First-principles data

PBEsol predicts that ZrAuCu2Ni2 (Imm2) has an energy of mixing from ZrAuCu4 and ZrAuNi4 in the F-43m structure of 5.487 meV/atom.